Calculated properties

crystal & space group & case & theory & remark & result \\
\hline
Ga dangling bond (backed by two As and one O) with an added Cl near the Al2O3/cation-terminated In0.5Ga0.5As(001) interface & - & interface 2: In0.5Ga0.5As(001)/Al2O3, lower In0.5Ga0.5As face, cation termination, 0.3 Å into In0.5Ga0.5As & HISS & one site in one model; shallow levels aren't counted; a lower structure may be missing; the passivant also bonds to other atoms & lowest-energy charge state over the entire In0.5Ga0.5As bandgap 0.00 e \\
surface reaction Al(C2H5)3* + CuI* → Al(C2H5)3I* + Cu* on an Al/Cu-terminated θ-CuAl2(101) slab & - & - & harmonic transition-state theory on rev-vdW-DF2 & this method missed its lab check on barriers; only an estimate, as no saddle converged & log10 k_fwd (s⁻¹ per site, unit coverages) at 200 °C -0.8; log10 k_fwd (s⁻¹ per site, unit coverages) at 300 °C 1.4; log10 k_fwd (s⁻¹ per site, unit coverages) at 400 °C 2.9; lg(k_rev/s⁻¹) at 300 °C, site-normalised, unit coverages 4.0 \\
interstitial H in amorphous In-Ga-Sn-Zn oxide (In:Ga:Sn:Zn = 2:1:1:2) & - & 145-atom sample no. 5 & HSE06 (relaxed in HSE06) + transition-state theory with r2SCAN prefactors & a learned potential made the glass; the activation energy is too high, to judge by measurements on In-Ga-Zn oxides & activation energy for defect diffusion (charge +1, 100–400 °C) 1.31 eV; log₁₀(D₀ / cm² s⁻¹) for charge state +1, 100–400 °C -0.8 \\
Ruddlesden–Popper (RP) compound Ca4Ti3O10 & - & (001) film at +2% biaxial strain, space group Pc & DD-PBE0 on r2SCAN+rVV10 geometries & not checked against measurements; the Ruddlesden-Popper cell can't hold tilts that may lower it & calculated E_gap 4.22 eV \\
α-cristobalite SiO2(101) with 4.9 NH2 per nm² & - & band of the wag of NH2 bonded to Hf and Si (mixed with the rock of NH2 bonded to Si; Si-N stretch of NH2 bonded to Si; the lower in wavenumber of 2 such; one mode per cell) at the reacting site after the step N-H* + HfCl4 → N-HfCl3* + HCl, 1.6 nm² cell & r2SCAN+rVV10 & such values missed their lab check in r2SCAN+rVV10; one of several forms of this termination; the product may have lower forms & harmonic vibrational wavenumber ν̃ 899 cm⁻¹ \\
structurally rearranged, initially clean (001) face of monoclinic ZrO2 that has adsorbed 2.8 HBr molecules per square nanometer & - & periodic surface cell, 1.07 nm² in area & r2SCAN+rVV10 & a rebuilt layer, which a real surface needn't reach & number of broken back bonds per cell 1 \\
RuAl(100) surface reaction AlH(CH3)2* → Al(CH3)2* + H* (Al-terminated slab, 14.9 at./nm² of preadsorbed Al) & - & slab area 1.07 × 10⁻¹⁴ cm² per cell & r2SCAN+rVV10//rev-vdW-DF2 & the same calculation in rev-vdW-DF2 missed its lab check on clean surfaces' barriers; the barrier may be too high, as the path starts above the reactants' lowest state; the layer is metastable & energy barrier for the surface reaction from the adsorbed initial state 0.34 eV; reverse barrier referenced to the products adsorbed separately 0.20 eV; ETS relative to the gas-phase reactant -1.38 eV; ETS(covered) − ETS(clean), both relative to the gas phase -0.42 eV \\
tetragonal niobium trialuminide (NbAl3) & No. 139 & D0₂₂, (010)[100] shear, other stress components relaxed & r²SCAN & - & d(Al–Al) (most elongated Al–Al bond, shear strain γ = 17.5%) 3.005 angstrom; d(Al–Al) (most elongated Al–Al bond, shear strain γ = 21%) 3.075 angstrom; d(Al–Al) (most elongated Al–Al bond, shear strain γ = 24.5%) 3.146 angstrom; d(Al–Al) (most elongated Al–Al bond, shear strain γ = 26.3%) 3.184 angstrom; d(Al–Al) (most elongated Al–Al bond, shear strain γ = 28%) 3.221 angstrom; d(Al–Al) (most elongated Al–Al bond, shear strain γ = 29.8%) 3.260 angstrom \\